Simulation summary

r²SCAN with half a core hole gives an O atom (of a hydroxyl; neighbours Zn at 2.01 Å (which has 4 O), Ga at 2.15 Å (5 O), In at 2.30 Å (5 O); H at 0.993 Å; 0.99 Å from the defect) at interstitial H (charge +1; as a hydroxyl; nearest metals Zn at 2.5 Å, Ga at 2.6 Å, Zn at 2.6 Å, In at 2.6 Å and In at 2.8 Å) in amorphous InGaZnO4 of low density (4.75 g/cm³) (1 eV broadening, energy scale calibrated to ZnO's measured peak) (remark: such values missed their lab check; a learned potential made the glass) an O K-edge absorption threshold (taken at a cross-section of 0.25 Mb) of 533.80 eV, a spectral centroid E_c of the oxygen K-edge absorption in the range 528 to 548 eV of 539.96 eV, a X-ray absorption peak energy E_p (O K edge, 1st of 2 peaks) of 535.4 eV and an O K-edge photoabsorption peak location (no. 2 of 2) of 539.8 eV.

r²SCAN with half a core hole predicts that an O atom (neighbours Ga at 1.84 Å (which has 4 O), Ga at 1.88 Å (4 O), Ga at 2.00 Å (6 O)) in amorphous In-Ga oxide (In:Ga = 1:2) (defect-free, quenched sample 8, 1 eV broadening, energy scale calibrated to ZnO's measured peak) (remark: such values missed their lab check; a learned potential made the glass) has an O K-edge absorption threshold (taken at a cross-section of 0.25 Mb) of 533.05 eV, a spectral centroid E_c of the oxygen K-edge absorption in the range 528 to 548 eV of 539.20 eV, a X-ray absorption peak energy E_p (O K edge, 1st of 2 peaks) of 535.8 eV and an O K-edge photoabsorption peak location (no. 2 of 2) of 539.9 eV.

r²SCAN with a full core hole predicts that an O atom (neighbours Ga at 1.88 Å (which has 4 O), Zn at 1.96 Å (4 O), Zn at 2.09 Å (4 O), Zn at 2.18 Å (4 O); 2.66 Å from the defect) at an O vacancy (charge +2; the missing O was bonded to 1 Ga and 2 Zn; nearest metals Zn at 2.3 Å, Zn at 2.6 Å, Zn at 2.7 Å, Zn at 2.7 Å and Ga at 3.1 Å) in amorphous Ga-Zn oxide (Ga:Zn = 1:5) (1 eV broadening, energy scale calibrated to ZnO's measured peak) (remark: such values missed their lab check; a learned potential made the glass; includes a lasting rearrangement of the glass) has an O K-edge absorption threshold (taken at a cross-section of 0.25 Mb) of 531.95 eV, a spectral centroid E_c of the oxygen K-edge absorption in the range 528 to 548 eV of 538.60 eV, a X-ray absorption peak energy E_p (O K edge, 1st of 3 peaks) of 533.4 eV, an O K-edge photoabsorption peak location (no. 2 of 3) of 535.1 eV and an oxygen K-edge NEXAFS peak position (3rd peak out of 3) of 542.6 eV.

r²SCAN with half a core hole gives an O atom (neighbours In at 2.07 Å (which has 5 O), In at 2.16 Å (5 O), In at 2.17 Å (5 O), In at 2.30 Å (5 O)) in In-Ga-Zn oxide (amorphous, 3:2:1 metal atomic ratio) (melt-quench model no. 6, without defects, 1 eV smearing, energy calibration from the experimental ZnO peak position) (remark: such values missed their lab check; a learned potential made the glass) an O K-edge absorption threshold (taken at a cross-section of 0.25 Mb) of 531.61 eV, a spectral centroid E_c of the oxygen K-edge absorption in the range 528 to 548 eV of 538.53 eV, a X-ray absorption peak energy E_p (O K edge, 1st of 2 peaks) of 533.2 eV and an O K-edge photoabsorption peak location (no. 2 of 2) of 538.3 eV.

r²SCAN with a full core hole predicts that an O atom (neighbours Ga at 1.97 Å (which has 5 O), Zn at 2.04 Å (4 O), In at 2.09 Å (5 O), In at 2.33 Å (7 O)) in amorphous In-Ga-Zn oxide (In:Ga:Zn = 5:1:3) (defect-free, quenched sample 5, 1 eV broadening, energy scale calibrated to ZnO's measured peak) (remark: such values missed their lab check; a learned potential made the glass) has an O K-edge absorption threshold (taken at a cross-section of 0.25 Mb) of 531.63 eV, a spectral centroid E_c of the oxygen K-edge absorption in the range 528 to 548 eV of 538.84 eV, a X-ray absorption peak energy E_p (O K edge, 1st of 2 peaks) of 533.0 eV and an O K-edge photoabsorption peak location (no. 2 of 2) of 541.2 eV.

LAK with a full core hole on r²SCAN geometries predicts that an O atom (neighbours Zn at 1.98 Å (which has 5 O), Zn at 2.02 Å (4 O), In at 2.20 Å (6 O), In at 2.33 Å (5 O)) in In-Ga-Zn oxide (amorphous, 5:1:6 metal atomic ratio) (melt-quench model no. 5, without defects, 1 eV smearing, energy calibration from the experimental ZnO peak position) (remark: such values missed their lab check; a learned potential made the glass) has an O K-edge absorption threshold (taken at a cross-section of 0.25 Mb) of 531.95 eV, a spectral centroid E_c of the oxygen K-edge absorption in the range 528 to 548 eV of 538.19 eV, a X-ray absorption peak energy E_p (O K edge, 1st of 3 peaks) of 533.8 eV, an O K-edge photoabsorption peak location (no. 2 of 3) of 538.8 eV and an oxygen K-edge NEXAFS peak position (3rd peak out of 3) of 542.2 eV.

r²SCAN with a full core hole predicts that an O atom (neighbours Ga at 1.82 Å (which has 4 O), In at 2.17 Å (6 O), Ga at 2.23 Å (6 O), In at 2.28 Å (6 O)) in amorphous In-Ga oxide (In:Ga = 2:1) (defect-free, quenched sample 5, rearranged to a lower form, 1 eV broadening, energy scale calibrated to ZnO's measured peak) (remark: such values missed their lab check; a learned potential made the glass) has an O K-edge absorption threshold (taken at a cross-section of 0.25 Mb) of 532.39 eV, a spectral centroid E_c of the oxygen K-edge absorption in the range 528 to 548 eV of 538.27 eV, a X-ray absorption peak energy E_p (O K edge, 1st of 3 peaks) of 535.0 eV, an O K-edge photoabsorption peak location (no. 2 of 3) of 537.4 eV and an oxygen K-edge NEXAFS peak position (3rd peak out of 3) of 540.1 eV.

LAK with a full core hole on r²SCAN geometries predicts that an O atom (neighbours Ga at 1.81 Å (which has 4 O), Ga at 1.86 Å (4 O), In at 2.12 Å (6 O); 2.06 Å from the defect) at an O vacancy (charge +2; the missing O was bonded to 1 In and 2 Ga; nearest metals Ga at 2.3 Å, Ga at 2.4 Å, In at 2.6 Å, Zn at 2.8 Å and Ga at 3.1 Å) in In-Ga-Zn oxide (amorphous, 2:3:1 metal atomic ratio) (spectrum broadened by 1 eV, photon energies calibrated using the experimental ZnO peak) (remark: such values missed their lab check; a learned potential made the glass; includes a lasting rearrangement of the glass) has an O K-edge absorption threshold (taken at a cross-section of 0.25 Mb) of 532.88 eV, a spectral centroid E_c of the oxygen K-edge absorption in the range 528 to 548 eV of 538.78 eV, a X-ray absorption peak energy E_p (O K edge, 1st of 2 peaks) of 534.5 eV and an O K-edge photoabsorption peak location (no. 2 of 2) of 540.1 eV.

LAK with a full core hole on r²SCAN geometries gives an O atom (neighbours Ga at 1.90 Å (which has 4 O), Zn at 2.04 Å (4 O), Zn at 2.19 Å (4 O), In at 2.21 Å (5 O); 2.19 Å from the defect) at an O vacancy (charge 0; the missing O was bonded to 3 In and 1 Zn; nearest metals In at 2.2 Å, In at 2.3 Å, Zn at 2.4 Å, Zn at 3.2 Å and Zn at 3.2 Å) in amorphous In-Ga-Zn oxide (In:Ga:Zn = 2:1:3) (1 eV broadening, energy scale calibrated to ZnO's measured peak) (remark: such values missed their lab check; a learned potential made the glass; it may ionize in a larger cell; includes a lasting rearrangement of the glass) an O K-edge absorption threshold (taken at a cross-section of 0.25 Mb) of 532.07 eV, a spectral centroid E_c of the oxygen K-edge absorption in the range 528 to 548 eV of 538.33 eV, a X-ray absorption peak energy E_p (O K edge, 1st of 2 peaks) of 534.4 eV and an O K-edge photoabsorption peak location (no. 2 of 2) of 546.7 eV.

r²SCAN with half a core hole gives an O atom (neighbours Ga at 1.86 Å (which has 5 O), Zn at 1.93 Å (4 O), Zn at 1.95 Å (5 O); 3.22 Å from the defect) at an O vacancy (charge +2; the missing O was bonded to 1 Ga and 3 Zn; nearest metals Ga at 2.5 Å, Zn at 2.6 Å, Zn at 2.7 Å, Zn at 2.8 Å and Ga at 3.6 Å) in amorphous Ga-Zn oxide (Ga:Zn = 1:1) (1 eV broadening, energy scale calibrated to ZnO's measured peak) (remark: such values missed their lab check; a learned potential made the glass; includes a lasting rearrangement of the glass) an O K-edge absorption threshold (taken at a cross-section of 0.25 Mb) of 532.12 eV, a spectral centroid E_c of the oxygen K-edge absorption in the range 528 to 548 eV of 538.95 eV, a X-ray absorption peak energy E_p (O K edge, 1st of 4 peaks) of 534.1 eV, an O K-edge photoabsorption peak location (no. 2 of 4) of 537.3 eV, an oxygen K-edge NEXAFS peak position (3rd peak out of 4) of 543.7 eV and an energy position of peak 4 of 4 in the O K-edge X-ray absorption near-edge structure of 547.0 eV.

r²SCAN with half a core hole predicts that an O atom (of a hydroxyl; neighbours Ga at 1.87 Å (which has 4 O), In at 2.25 Å (6 O); H at 0.971 Å; 0.97 Å from the defect) at interstitial H (charge +1; as a hydroxyl; nearest metals Ga at 2.3 Å, In at 2.8 Å, Ga at 3.0 Å, Zn at 3.1 Å and Ga at 3.2 Å) in In-Ga-Zn oxide (amorphous, 1:4:1 metal atomic ratio) (spectrum broadened by 1 eV, photon energies calibrated using the experimental ZnO peak) (remark: such values missed their lab check; a learned potential made the glass; includes a lasting rearrangement of the glass) has an O K-edge absorption threshold (taken at a cross-section of 0.25 Mb) of 534.23 eV, a spectral centroid E_c of the oxygen K-edge absorption in the range 528 to 548 eV of 539.87 eV, a X-ray absorption peak energy E_p (O K edge, 1st of 2 peaks) of 537.6 eV and an O K-edge photoabsorption peak location (no. 2 of 2) of 539.4 eV.

r²SCAN with a full core hole gives an O atom (of a hydroxyl; neighbours Ga at 1.88 Å (which has 4 O), Ga at 1.89 Å (5 O); H at 1.043 Å; 1.04 Å from the defect) at interstitial H (charge +1; as a hydroxyl; nearest metals Ga at 2.3 Å, Ga at 2.6 Å, Ga at 2.8 Å, Ga at 2.8 Å and Ga at 2.8 Å) in amorphous In-Ga oxide (In:Ga = 1:5) (1 eV broadening, energy scale calibrated to ZnO's measured peak) (remark: such values missed their lab check; a learned potential made the glass) an O K-edge absorption threshold (taken at a cross-section of 0.25 Mb) of 534.01 eV, a spectral centroid E_c of the oxygen K-edge absorption in the range 528 to 548 eV of 539.92 eV, a X-ray absorption peak energy E_p (O K edge, 1st of 3 peaks) of 535.9 eV, an O K-edge photoabsorption peak location (no. 2 of 3) of 538.5 eV and an oxygen K-edge NEXAFS peak position (3rd peak out of 3) of 540.9 eV.